Simulation summary

| formula | space group | system | theory | remark | result |
|---|---|---|---|---|---|
| ZnCdS2 | P3m1 | -0.5% isotropic strain within the (0001) plane | DFT (PBEsol) | doubtful | total (electronic + ionic) dielectric constant 9 |
| ZnWO4 | P2/c | +1.5% shear strain between [100] and [010] | PET-OMAD-S+D3(BJ) (machine-learned potential) | - | strain-induced change in total energy 0.252 meV per atom; τ 0.501 GPa |
| CdAg2Mg | Fm-3m | - | vdW-DF-C09 | - | bulk modulus K 86 GPa |
| Nb2HfCN2 | I4mm | - | MACE-MPA-0 (machine-learned potential) | - | lowest Γ-point phonon frequency excluding acoustic modes (imaginary reported as negative) 89.42 cm-1 |
| Fe6PtNi | P4/mmm | - | SevenNet-0 (machine-learned potential) | doubtful: it relaxed to a cell whose proportions differ from the given one's by over 8% | cell volume per atom 12 Å^3/atom |
| MoW2TaS8 | Pmm2 | - | LAK | - | mean density of states in a window of roughly ±0.4 eV centred on EF 0.197 states/eV per atom |
| ScSbSeTe2 | - | ultrathin sheet, uniaxial Δa/a0 = +1% at fixed transverse dimensions, with a the shortest lattice vector | HSE06 hybrid DFT | doubtful: the k-points may have missed a band edge, or a crossing of bands | computed VBM–CBM gap 1.3 eV |
| GePbCSn | P3m1 | - | r2SCAN meta-GGA | - | mean density of states in a window of roughly ±0.2 eV centred on EF 0.530 states/eV per atom; average electron speed at the Fermi level 6.354 10⁵ m/s |
| Pb3Cd2S4Se | R3m | - | MACE-MPA-0 (machine-learned potential) | - | cell volume per atom 25 Å^3/atom |
| AgNaClBr | R3m | +1.5% (0001) biaxial strain, out-of-plane dimension fixed | DFT (PBEsol) | - | strain-induced change in total energy 2.022 meV per atom; mean biaxial stress (tension positive) 1.090 GPa |
| Co2CaO4 | Fd-3m | - | DFT-LDA | - | cell volume per atom 10 Å^3/atom |
| Rh5Ga2As | Pbam | +0.5% biaxial strain in the (100) plane | DFT (PBE) | - | computed VBM–CBM gap 0.0 eV |
| ErNbO4 | I-4m2 | - | HSE06 hybrid DFT | - | largest local spin magnetic moment μ_spin 2.951 μ_B |
| Nb2C | Fd-3m | - | RPBE | - | mean density of states in a window of roughly ±0.4 eV centred on EF 0.723 states/eV per atom |
| hafnium germanate | C2/m | - | DFT (PBEsol) | - | volumetric mass density 6.821 g/cm^3; average distance from each atom to its closest neighbor 1.841 Å; b 3.864 Å; unit-cell parameter c 7.144 Å; β (conventional cell) 111.4 °; ⟨d⟩ from the Ge site to its 6 NNs 2.018 Å |
| SnSi4C5 | R3m | - | GFN1-xTB (tight binding) | - | cell volume per atom 12 Å^3/atom |